With HSE, we obtain for the (10-10) face of In5AlAs6 [P31m] (12.7 Å slab) a calculated direct band gap of 1.494 eV.
Calculations on neutral Va_Si (next to 5 Si, 3 Ti and 2 V) in TiV2Si6 [C222] (periodic cell with 36 atoms) with r²SCAN yield a DOS within ~0.4 eV of EF of 0.416 states/eV per atom.
Calculations on GaAl3AsP2Bi [Cm] with HSE yield a mean P–neighbor distance (4 nearest neighbors) of 2.420 Å and a mean As–neighbor distance (4 nearest neighbors) of 2.482 Å.
With r²SCAN, we obtain for GeSi2 [P-4m2] a calculated maximum bandgap in the neighbourhood of the Fermi energy of 0.677 eV and a calculated highest occupied to lowest unoccupied eigenvalue gap of 0.677 eV.